Q: What does DFT (PBEsol) give for RbMgH2F (P4/mmm) (+2.25% uniaxial strain along [110], other dimensions held)?
A: The energy relative to the unstrained structure is 1.535 meV per atom and the stress along the uniaxial loading direction (positive for tension) is 1.892 GPa.